First-principles data

Calculations on FeMn2TiO6 (space group R3, No. 146) with PET-OMat-S (machine-learned potential) yield a min. optical phonon freq. at Γ (imag. as negative) of 150.6 cm^-1.
With r²SCAN+D4, we obtain for C18H4Cl4As4S4 (space group P-1, No. 2) (-1.5% uniaxial strain along [001]) an average volume per atom of 16.0 Å3/atom.
With GW (G0W0@HSE06), we obtain for In3Al3P2As4 (space group P3m1, No. 156) a calculated band-gap energy of 1.56 eV.
Calculations on ZnO2 (space group Pa-3, No. 205) with DFT (r2SCAN) yield a R(589 nm) of 11.09 %, a refractive index n (λ = 589 nm) of 1.998, an optical constant k at λ = 589 nm of 0.000, a refractive index n (λ = 193 nm) of 2.409 and an optical constant k at λ = 193 nm of 0.309.